| Crystal | Symmetry | Case | Method | Remark | Result |
|---|---|---|---|---|---|
| GaSe | P-6m2 | Be substituting for Se (site 1 of 2), 1 in 16 | rVV10 | doubtful | substitution energy 3.59 eV |
| BeCd3Te4 | I-42m | (100) surface, 9.4 Å film | GGA-PBEsol | - | E_surf 0.74 J/m2 |
| Pd2NiSiGe3 | Cm | - | HSE12s | - | density of states within about 0.4 eV of the Fermi energy 0.307 states/eV per atom |
| TiNb2Ru3 | P-3m1 | - | rev-vdW-DF2 | - | density of states within about 0.2 eV of the Fermi energy 1.363 states/eV per atom |
| ordered Cd0.5Hg0.5In4Sb4Se | Cm, no. 8 | - | r²SCAN | - | calculated energy gap 0.00 eV |
| Cu3Au-type PtCu3(111) | - | d_slab = 6.4 Å | MEAM (force field) | - | E_surf 1.39 J/m2 |
| Ag2HgGeSeTe3 | Cm, no. 8 | - | HSE | - | calculated lowest direct bandgap 0.421 eV |
| Au5Sn | R32, no. 155 | gallium replacing gold (next to 9 Au and 3 Sn), site fraction 1/20 | WC | doubtful | density of states within about 0.4 eV of the Fermi energy 0.281 states/eV per atom |